First-principles data

Within r²SCAN (VASP), As on Ga's site at the coherent twin boundary on (111) in GaAs (space group F-43m) (a rotation twin, charge 0) (remark: not checked against measurements) is found to have a segregation energy at the site closest to the fault plane (negative = bound) of -0.059 eV, a segregation energy at the lowest-energy site near the fault (negative = bound) of -0.123 eV and a change in the fault energy per 1% of sites (of the Ga sites, estimated for a dilute random solution) of -1.7 mJ/m².